First-principles data

formula; space group; functional; remark; hole mass (harmonic mean over directions) [m_e]
ordered Hf0.25Zr0.75Se2; P-43m, #215; DFT-PBEsol; doubtful; 0.321